Computed values

amorphous form of InGaZnO₄, O atom (bonded to 1 Ga and 3 Zn; 2.84 Å from the defect) at interstitial H (charge -1; as H on metal; nearest metals Ga at 1.6 Å, Zn at 1.8 Å, Zn at 2.9 Å, Zn at 3.2 Å and Zn at 3.3 Å) by HSE06 on r2SCAN geometries (remark: such values missed their lab check; a learned potential made the glass; the structure isn't a minimum in HSE06; usually not the lowest form at this charge) -> quadrupole coupling C_Q of ¹⁷O -3.41 MHz
aluminium nitride, interstitial H, total spin moment of 0 μB in the +1 charge state and 1 μB in the 0 charge state, with a metastable structure in the 0 charge state by HSE06 (remark: one charge is never the lowest (negative U)) -> transition level above valence band (+1/0) 5.04 eV, transition level below conduction band (+1/0) 0.55 eV
iridium dioxide in P4₂/mnm, no. 136, diffusion of interstitial F by r2SCAN+rVV10 on rescaled r2SCAN geometries (remark: not checked against measurements) -> migration barrier for diffusion in three dimensions (without zero-point energy) 2.31 eV, migration barrier for diffusion in three dimensions (with zero-point energy from r2SCAN) 2.30 eV
NH₂/NH-terminated β-Si₃N₄(0001) (6.0 NH₂ nm⁻², 6.0 NH nm⁻²), band of the N-H stretch of hydrogen-bonded NH bonded to two Si (the lower in wavenumber of 2 such; one mode per cell) at the reacting site after the step N-H* + SiH2I2 → N-SiH2I* + HI, simulation cell of 1.5 nm² by PBEsol (remark: not checked against measurements; the product may have lower forms) -> infrared intensity (per cell, field normal to the surface) 110 km/mol
polar Pca2₁ Hf₀.₅Zr₀.₅O₂ containing Sc on 12.5% of cation sites together with compensating O-site vacancies on 3.12% of O sites, (001) film, biaxial strain ε = -2%, one quasi-random cation arrangement in a Hf₁₄Zr₁₄Sc₄O₆₂ cell by r2SCAN+rVV10 (remark: not checked against measurements; the polar phase is strongly distorted) -> lattice constant a 5.111 Å, lattice constant b 4.943 Å, lattice constant c 5.143 Å
the reaction Al(CH3)2Cl* + RuF5* → Al(CH3)2ClF* + RuF4* on Al-terminated RuAl(100) by harmonic transition-state theory on RPBE//rev-vdW-DF2 -> log10 of the forward rate constant in s⁻¹ (200 °C, per site at unit coverages) 7.8, log10 of the forward rate constant in s⁻¹ (300 °C, per site at unit coverages) 8.8, log10 of the forward rate constant in s⁻¹ (400 °C, per site at unit coverages) 9.5, log10 of the backward rate constant in s⁻¹ (300 °C, per site at unit coverages) -12.1
gaseous TaF2(NH2), name: amidodifluorotantalum by binary-encounter-Bethe (BEB) theory on Hartree-Fock orbitals with an ωB97M-V threshold (remark: not checked against measurements; Hartree-Fock's electronic state may differ from DFT's) -> peak total electron-impact ionization cross section 8.91 Å², electron energy at the peak of the ionization cross section 86 eV
reaction Zr(SH)₂(g) → Zr(SH)(g) + SH(g) by B2GP-PLYP-D3(BJ)//ωB97X-D3(BJ) (remark: not checked against measurements; a ground state's spin is unsure) -> bond dissociation energy at 0 K 4.20 eV